Computed values

According to optB88-vdW//rev-vdW-DF2, WO2I2 adsorbed on Si-terminated t-WSi2(112) (remark: the same calculation in rev-vdW-DF2 missed its lab check; the surface itself rearranges; some starts fell apart, so it may be short-lived) has an adsorption energy ΔE_ads (exothermic negative) of -3.21 eV and a formation energy taking W(s), HI(g), H2O(g) and H2(g) as the reference states of -4.33 eV. At the PBEsol on HSE06 geometries level, Ti at the Hf position (Ti_Hf) in ordered Hf0.5Zr0.5O2 (Pc) (polar orthorhombic phase, Hf and Zr in alternate (001) planes, charge -2, spin 1, about C1 symmetry, nucleus: Hf with 7 O at 2.06 to 2.29 Å, 3.53 Å from the atom with the most spin) (remark: hardly checked against measurements for such a metal; the isotropic part lacks core polarization) shows an isotropic component of the ¹⁷⁷Hf hyperfine tensor of 3.50 MHz and an axial part (A∥ − A_iso)/2 of the ¹⁷⁷Hf hyperfine tensor of 0.14 MHz. At the RPBE level, Mn at the coincidence interface of Cu(111) with Al-terminated wurtzite AlN(0001) (one solute atom per 0.72 nm², matched at 13:9 surface cells, rotated by 13.9°, AlN strained by -2.2% and -2.2%) (remark: the same calculation in r2SCAN missed its lab check; an idealized interface, with no sites tried inside the AlN; the host has moments that may be an artifact; the conductor would break within itself first) shows a Rice-Wang ΔW_sep per solute, solute retained on the cleaved Cu surface (< 0 embrittling) of 0.14 eV. According to r2SCAN+rVV10//rev-vdW-DF2, AlH2(dmap) adsorbed on Al/Ni-terminated NiAl(110) (dmap: 1-dimethylamino-2-propoxide) (remark: the same calculation in rev-vdW-DF2 missed its lab check) has an adsorption energy ΔE_ads (exothermic negative) of -2.51 eV and a ΔE_f (vs. Al(s), CH4(g), H2O(g), NH3(g), H2(g)) of 1.78 eV. According to r2SCAN with a full core hole, an O atom (neighbours Zn at 1.97 Å (which has 4 O), Zn at 1.99 Å (4 O), Zn at 1.99 Å (4 O), In at 2.16 Å (5 O)) in amorphous In-Zn oxide (In:Zn = 1:3) (defect-free, quenched sample 1, 1 eV broadening, energy scale calibrated to ZnO's measured peak) (remark: not checked against measurements; a learned potential made the glass) has an O K-edge XAS peak cross-section (1st of 5 peaks) of 0.94 Mb, an O K-edge XAS intensity at the top of peak 2 of 5 (as a cross section) of 1.18 Mb, an O K-edge XANES peak cross-section (peak 3 of 5) of 0.65 Mb, an absolute height of the 4th of 5 oxygen K-edge XAS peaks of 0.53 Mb and an absolute height of the 5th of 5 oxygen K-edge XAS peaks of 0.37 Mb. According to r2SCAN ΔSCF on r2SCAN+rVV10 geometries, a Cl atom (bonded to 3 Mo of the surface; one of 2 alike) of reacted BCl3 (split into BCl (on Mo) and 2 × Cl (on Mo)) on pristine Mo(110) (surface coverage 0.89 nm⁻²) (remark: its lab check passed, but had no case like this; other products may be lower) has a Cl 2p3/2 BE (vs. E_F, one-point calibration to experiment) of 199.36 eV. At the PBE0-D3(BJ)//ωB97X-D3(BJ) level, the gas-phase protolysis Ru(C2H5)Cp(CO)2 + H2O2 → Ru(OOH)Cp(CO)2 + C2H6 (remark: the same calculation in ωB97M-V missed its lab check on transition metals' reaction enthalpies) shows a molar reaction enthalpy Δ_rH at T = 298 K of -12.7 kJ/mol. At the DFT-HSE06 level, La at the Zn position (La_Zn) in GaInZnO4 (R3m) (modeled as ordered, charge state q = +1) (remark: its small supercell probably lowers the symmetry) shows a d(La–O) for the 5th nearest O atom of 2.55 Å and a spring constant along the line from lanthanum to the 5th closest oxygen atom of 1.9 eV/Å². At the transition-state theory on ωB97M-V//r2SCAN+rVV10 level, the reaction O-H* + Hf(NMe2)4 → O-Hf(NMe2)3* + HNMe2 (Hf(NMe2)4 = tetrakis(dimethylamido)hafnium) at a full inhibitor layer of pivalic acid (bound by tBuCOOH + OH* → C5H9O2* + H2O; 3.3 per nm²), less one molecule per cell, on amorphous HfO2 surface with an OH density of 6.7 nm⁻² (in-plane cell area 1.19 nm², pressure of the gas 10 Pa) (remark: not checked against measurements; one patch of a glass that a learned potential made; with estimated vibrations) shows a log10 of the net turnover frequency in s⁻¹ at 150 °C, neglecting competing reactions of -5.2, a log10 of the net turnover frequency in s⁻¹ at 250 °C, neglecting competing reactions of -5.6 and a log10 of the net turnover frequency in s⁻¹ at 350 °C, neglecting competing reactions of -5.9. According to PBEsol + harmonic transition-state theory on rescaled r2SCAN geometries and vibrations, I diffusing interstitially in Ir (Fm-3m) (via kick-out of Ir by I, p(I2) = 1 bar, assuming the dilute limit and no compound formation) (remark: not checked against measurements; the small cell strains the interstitial, raising its energy; the small cell strains the saddle, raising its energy) has a log₁₀[Φ/(atoms m⁻¹ s⁻¹)] at 100 °C of -177.2, a log₁₀[Φ/(atoms m⁻¹ s⁻¹)] at 400 °C of -90.4 and a log₁₀[Φ/(atoms m⁻¹ s⁻¹)] at 800 °C of -50.2. According to rev-vdW-DF2 on r2SCAN+rVV10 geometries, one Nb atom on free-standing monolayer 1H-WSe2 with one W vacancy (remark: the same calculation in r2SCAN+rVV10 missed its lab check) has a binding energy at the global-minimum site with respect to the free atom, positive if bound of 13.33 eV, a transition-state energy for penetration relative to the free atom of -5.50 eV, an energy of the lowest-energy site referenced to the adatom on the pristine sheet of -11.35 eV and a transition-state energy of through-layer migration, adatom on the pristine layer as reference of -3.52 eV. At the DFT-r2SCAN level, an O vacancy holding one H in amorphous Ga-Zn oxide (Ga:Zn = 5:1) (q = -1, d(H–Ga) = 1.56 Å, d_min(H···O) = 2.44 Å) (remark: a learned potential made the glass; this method's wavenumbers just missed their lab check) shows a wavenumber of the stiffest harmonic H mode of 1888 1/cm and a Bader net charge on hydrogen of -0.40 e.